*CH3CH(CH2)NCCH3 → *CH3C(CH2)NCCH3 + *H on the Co/Si-terminated CoSi2(110) facet was studied in harmonic transition-state theory on rev-vdW-DF2 (remark: this method missed its lab check on barriers; the surface itself rearranges), where its log10 of the reverse rate coefficient in s⁻¹ per surface site at 300 °C, for unit coverages of the reacting species equals 8.0.
Within harmonic transition-state theory on rev-vdW-DF2, the reaction Mo(Cp)* + H* → Mo* + CpH* on Mo/N-terminated β-Mo2N(001) (remark: this method missed its lab check on barriers; only an estimate, as no saddle converged) is found to have a log10 of the reverse rate coefficient in s⁻¹ per surface site at 300 °C, for unit coverages of the reacting species of 5.6.
Within harmonic transition-state theory on rev-vdW-DF2, scission of surface-bound I2 to 2 surface-bound I atoms on the Al/Ni termination of NiAl(110) (remark: this method missed its lab check on barriers; no saddle, as the path falls straight to the products; a reactant or product has no intact minimum) is found to have a log10 of the reverse rate coefficient in s⁻¹ per surface site at 300 °C, for unit coverages of the reacting species of -4.2.
Within harmonic transition-state theory on RPBE//rev-vdW-DF2, *CH3NCH2 → *CH3NCH + *H on the Al/Ru-terminated RuAl(110) facet is found to have a log10 of the reverse rate coefficient in s⁻¹ per surface site at 300 °C, for unit coverages of the reacting species of 7.3 and a log10 of the reactive sticking probability at 300 °C of 0.0.